First-principles data

We ran r²SCAN on Ti₃CuN in Cmcm and found that its bulk modulus is 175 GPa.
When CaPb₃Te₄ in Pm3̄m is calculated with r²SCAN, the density is 7.07 g/cm³, the energy above competing phases is 5 meV/atom and the cohesive energy is 3.31 eV/atom.